First-principles data

Compound	Symmetry	Theory	Result
HoGa3	Pm-3m	r²SCAN	imaginary part of the interband dielectric function at 0.5 eV 59; imaginary part of the interband dielectric function at 0.75 eV 24; imaginary part of the interband dielectric function at 1 eV 17; imaginary part of the interband dielectric function at 1.25 eV 30; imaginary part of the interband dielectric function at 1.5 eV 43; imaginary part of the interband dielectric function at 2 eV 34
Na3MoO4F	Pnma	r²SCAN	incompressibility K 36.8 GPa
CrGeVO6	P42nm	r2SCAN+U	shear modulus 114 GPa; Young's modulus (Y) 294 GPa; Poisson's ratio 0.29; ρ 5.19 g cm⁻³; incompressibility K 227 GPa; A^U 1.7
CaCu4Au8	I4/mmm	r²SCAN	Drude plasma frequency 5.43 eV; root-mean-square Fermi velocity 8.37 ×10⁵ m/s; resistivity–mean free path product (ρλ) 15.0 ×10⁻¹⁶ Ω m²; minimum unscreened plasma frequency 4.80 eV; largest intraband plasma frequency 5.72 eV; product of resistivity and electron mean free path along the most favourable axis 13.9 ×10⁻¹⁶ Ω m²
CsRuCl6	R-3m	r2SCAN+rVV10	highest spin moment in any atom-centred sphere 1.76 μB
Y3RhZn	Fmmm	r²SCAN	volume-normalized absorption cross section of a small nanosphere in water (400–700 nm) 20 μm²/μm³; volume-normalized absorption cross section of a small nanosphere in water (700–1350 nm) 5.3 μm²/μm³
YbTiSbO6	P312	r²SCAN	energy above the convex hull 33 meV/atom; cohesive energy of the solid 5.62 eV atom⁻¹; ρ 6.63 g cm⁻³; formation energy per atom including spin-orbit coupling -2.711 eV atom⁻¹
Hf2NbMn8Al	P3m1	r²SCAN	Hf 5d PDOS at E_F (states/eV/Hf atom) 0.73; Nb 4d PDOS at E_F (states/eV/Nb atom) 1.10; Mn 3d PDOS at E_F (states/eV/Mn atom) 0.60; Al 3p PDOS at E_F (states/eV/Al atom) 0.20
C15H14INO	P21	r2SCAN+rVV10	absolute value of eQV_zz/h at the nitrogen nucleus 4.16 MHz; highest zero-field quadrupole resonance frequency of the N nuclei 3.17 MHz; I-site V_zz 107 ×10²¹ V/m²; EFG asymmetry parameter η at the I site 0.09; absolute value of eQV_zz/h at the iodine nucleus 1785 MHz; highest zero-field quadrupole resonance frequency of the I nuclei 535 MHz
Y4CP	C2/c	r2SCAN+rVV10	magnetic moment per atom 0.11 μ_B/atom
NpNi2Si2	I4/mmm	r²SCAN	average QTAIM charge of Np 1.49 e; average QTAIM charge of Ni -0.53 e; average QTAIM charge of Si -0.22 e
Mg2InBi2	P21/m	HSE06	computed E_g (with SOC) 0.00 eV